First-principles data

crystal	symmetry	system	method	remark	result
Ca₂Rh	I4/mcm	neutral Ca monovacancy (V_Ca), 24 atoms per supercell	hybrid DFT (HSE06)	-	density of states N(E) averaged over approximately EF ± 0.4 eV 0.450 states/eV per atom
PbFe2SnO6	Pmn21	(110) surface, 8.9 Å film	DFT (PBEsol)	not the ground state	surface energy σ 0.74 J m⁻²